Simulation summary

r2SCAN+D3(BJ) predicts that AuP2SbSe6 (C2) has a directional harmonic mean hole mass ⟨1/mh*⟩⁻¹ of 0.809 mₑ.
GFN1-xTB (tight binding) gives rock salt silver monochloride (pressurized to 2 GPa) (remark: doubtful) a directional harmonic mean hole mass ⟨1/mh*⟩⁻¹ of 0.904 mₑ.
mBJ predicts that RbSO2F (P21/m) (+2% biaxial strain in the (001) plane) (remark: doubtful) has a directional harmonic mean hole mass ⟨1/mh*⟩⁻¹ of 7.001 mₑ.
DFT-PBEsol predicts that TiWO5 (C2) (remark: doubtful) has a directional harmonic mean hole mass ⟨1/mh*⟩⁻¹ of 3.015 mₑ.
r2SCAN+rVV10 gives LiYPCl (R3m) (remark: doubtful) a directional harmonic mean hole mass ⟨1/mh*⟩⁻¹ of 1.641 mₑ.
DFT-r2SCAN gives SrPbTi2O6 (P4/mmm) ((001) biaxial strain, ε = -1%) (remark: doubtful) a directional harmonic mean hole mass ⟨1/mh*⟩⁻¹ of 1.390 mₑ.
SCAN predicts that ordered PbZr0.5Ti0.5O3 (Pmm2) (remark: doubtful) has a directional harmonic mean hole mass ⟨1/mh*⟩⁻¹ of 0.537 mₑ.
DFT-PBEsol gives CSi2O6 (C222) (pressurized to 2 GPa) (remark: doubtful) a directional harmonic mean hole mass ⟨1/mh*⟩⁻¹ of 2.275 mₑ.